PbHg2Te3 [P-3m1] (at 1 GPa) was studied in HSE06, where its calculated E_gap equals 0.00 eV.
orthorhombic Sr2Mn4GaSi3 [Amm2, no. 38] was studied in PET-OMat-S (machine-learned potential), where its K_0 equals 50 GPa.
Within TM, tetragonal Ti2MnIr2PdAl2 [P-4m2, no. 115] ((001) in-plane biaxial strain of +2.4%, no out-of-plane cell relaxation) is found to have a DOS within ~0.2 eV of E_F of 0.355 states/eV per atom.
Within r²SCAN+D3(BJ), VPtSe2Te2 [Cm] (spins up-up-down) is found to have a DOS within ~0.4 eV of E_F of 0.358 states/eV per atom, a spin polarization near the Fermi level of 9.97 %, a largest single-site spin moment (m_max) of 1.125 μB and an energy relative to the ferromagnetically initialized solution of 44.67 meV per V atom.
double perovskite tricalcium tungstate ((100) in-plane biaxial strain of +1.5%, no out-of-plane cell relaxation) was studied in PBEsol (remark: doubtful), where its directionally averaged hole effective mass (harmonic mean) equals 4.145 mₑ.
Within r2SCAN, Rh2BiAsS2 [P21] is found to have an electron effective mass m* of 0.74 mₑ.
Within r2SCAN, BaSrHf2O6 [P4/mmm] is found to have a density of 7.963 g/cm³, a nearest-neighbor distance averaged over all atoms of 2.237 Å, a unit-cell edge length a of 5.848 Å, a lattice constant c of 4.133 Å and a ⟨d⟩ from the Hf site to its 6 NNs of 2.067 Å.
Within r2SCAN, tetragonal Ti2Si3C5 [I-4m2, no. 119] is found to have an electron effective mass m* of 0.45 mₑ.
Within r2SCAN, Ir2Bi5O12 [C2/m] (+2.25% shear strain between [001] and [010]) is found to have a nearest-neighbor distance averaged over all atoms of 2.167 Å, a d_min(O–first shell) of 1.977 Å and a first-shell O bond distance (max.) of 2.475 Å.
orthorhombic ZnGeP2 (zinc germanium diphosphide) [Pmn21, no. 31] was studied in SevenNet-l3i5 (machine-learned potential), where its ΔE vs. I-42d order equals 41.04 meV/atom.
Within WC, AuSbTe2 [Cmmm] is found to have a volume per atom of 26.4 A^3/atom.
Within CHGNet 0.3.0+D3(BJ) (machine-learned potential), trigonal Sr3Al3Si2SbO14 [P321, no. 150] is found to have an elastic stiffness c44 of 46.34 GPa, a Poisson's ratio (Voigt–Reuss–Hill average) of 0.320, a polycrystalline longitudinal sound velocity of 6.078 km s⁻¹, a polycrystalline transverse sound velocity of 3.129 km s⁻¹ and a θ_D from elastic constants of 446.1 K.